First-principles data

Within DFT-r2SCAN, a (100) thin film of SrCuO₂ (strontium copper oxide) (~9 Å thick, outermost Cu replaced by Co) (remark: doubtful: the cells may be in different spin or electronic states, so their differences needn't come from the stated change) is found to have a work function of 2.84 eV. A (100) thin film of Fe-Ir-Rh compound FeIr₂Rh (t_film ≈ 8 Å, surface ∥ parent {110}_tet, Cr replacing the outermost Fe) was studied in DFT-HSE06 (remark: doubtful), where its work function equals 5.05 eV. Within DFT-HSE06, a (110)-oriented surface of Mg-Y compound Mg₃Y₂ [P4/mmm] (10.5 Å thin film) is found to have a work function of 3.61 eV. A (11-20)-oriented surface of Ba-Rh-Pd-Ga compound BaRhPd₂Ga₄ [R-3m] (4.2 Å thin film) was studied in DFT-HSE06, where its work function equals 3.69 eV.